At the PBEsol level, Sn4Se3Te in #166 (ε_biax = -0.75% in the (0001) plane) (remark: without LO-TO splitting) shows a highest optical phonon frequency at Γ of 158 cm⁻¹. According to HSE06, Mn3Si in P63/mmc (on the lattice of Mn3Ge) (remark: doubtful; without LO-TO splitting) has a highest optical phonon frequency at Γ of 230 cm⁻¹. According to rVV10, Zr2VS2Se4 in #156 (remark: without LO-TO splitting) has a highest optical phonon frequency at Γ of 316 cm⁻¹. At the r2SCAN level, Pb3Hf2O7 in #139 (in the unit cell of Ba3Hf2O7) (remark: without LO-TO splitting) shows a highest optical phonon frequency at Γ of 623 cm⁻¹.